Simulation summary

* P42/nmc-phase ZrO2 (tetragonal), lattice-matched to the polar phase's (101) plane under +3% biaxial strain, in its own preferred orientation by energy: r2SCAN+rVV10 (remark: the tetragonal cell is distorted, and is tetragonal only on average) mean Bader charge of Zr 2.69 e, mean Bader charge of O -1.35 e
* non-polar orthorhombic (Pbcn) HfO2 with Zr on 50% of the cation sites, with the dopants filling adjacent cation planes in turn, normal to the polar phase's a axis, no external stress, supercell composition Hf16Zr16O64: r2SCAN+rVV10 mean Bader charge of Zr 2.70 e, mean Bader charge of Hf 2.74 e, mean Bader charge of O -1.36 e
* orthorhombic (oIII, Pca2_1) ZrO2 with 4.69% of its oxygen sites left vacant without charge compensation, no external stress, supercell composition Zr32O61: r2SCAN+rVV10 mean Bader charge of Zr 2.57 e, mean Bader charge of O -1.35 e
* N-doped Pca2₁ ZrO2 with N substituting on 3.12% of the anion sublattice and compensating O vacancies on 1.56% of O sites, film orientation: (001), biaxial strain: -2%, cell: Zr32O61N2: r2SCAN+rVV10 mean Bader charge of Zr 2.67 e, mean Bader charge of O -1.35 e, mean Bader charge of N -1.68 e
* P42/nmc-phase ZrO2 with 1.56% O-site vacancies left uncompensated, epitaxially constrained to the polar phase's 0% biaxially strained (001) plane, in its own most stable orientation, Zr32O63 cell: r2SCAN+rVV10 mean Bader charge of Zr 2.66 e, mean Bader charge of O -1.35 e